First-principles data

PET-OMat-S (machine-learned potential) run on rock salt ScS (Fm3̄m, No. 225) finished: modulus of rigidity (Hill average) = 39.81 GPa, Young's modulus (Voigt–Reuss–Hill average) = 105.1 GPa, C11 = 219.5 GPa, C12 = 36.29 GPa, C44 = 21.01 GPa, Poisson's ratio (Voigt–Reuss–Hill average) = 0.320
PBEsol run on ZrMoCSi (R3m, No. 160) finished: volume per atom = 14.2 Å³ per atom
PET-OMat-S (machine-learned potential) run on In3P2As (I-4m2), -0.8% biaxial strain in the (100) plane finished: strain energy per atom = 1.201 meV per atom, mean biaxial stress (tension positive) = -0.888 GPa
LDA run on Sn (P4/nmm, No. 129), uniaxial strain ∥ [001]: +2% (remark: doubtful: it relaxed to a cell whose proportions differ from the given one's by over 8%) finished: average DOS within approximately ±0.4 eV of the Fermi level = 0.560 states/eV per atom, strain energy per atom = -2.261 meV per atom, axial stress under uniaxial loading (tensile positive) = 2.271 GPa
RPBE run on Cs₂Pt₃S₂Se₂ (Fmm2, No. 42) finished: calculated min. direct gap = 1.571 eV
r²SCAN run on AgAuSn (I4/mmm, No. 139) finished: volume per atom = 20.3 Å³ per atom
PBE+D3(BJ) run on Mo₂S₃Se (C2/m, No. 12), (100) in-plane biaxial strain of +1.6% finished: lattice constant a = 25.03 Å, lattice constant b = 3.231 Å, unit cell dimension c = 5.591 Å, density ρ = 5.522 g/cm³, mean nearest-neighbour (NN) spacing = 2.430 Å, shortest S nearest-neighbour distance = 2.406 Å
PBE run on spinel MgCr₂O₄ (remark: not the ground state) finished: lattice constant a = 8.425 Å, density ρ = 4.271 g/cm³, mean nearest-neighbour (NN) spacing = 2.001 Å [experimental value: a = 8.333 Å (picrochromite, spinel, 299 K, X-ray diffraction), density 4.414 g/cm³ (magnesiochromite)]
PBE run on Ti₂GaAl (Cmmm, No. 65) finished: lattice constant a = 5.613 Å, lattice constant b = 8.066 Å, unit cell dimension c = 2.820 Å, density ρ = 5.006 g/cm³, mean nearest-neighbour (NN) spacing = 2.806 Å
HSE06@PBE run on Sn₃GeS₄Se₄ (P3̄m1, No. 164) finished: calculated min. direct gap = 1.051 eV
PBEsol run on SrCaCu2O4 (P4/mmm), -3% biaxial strain in the (110) plane, other dimensions held (remark: doubtful) finished: strain energy per atom = 22.92 meV per atom
PBE run on Fe3PtNi3 (R3m) finished: magnetic moment per atom = 1.46 Bohr magnetons per atom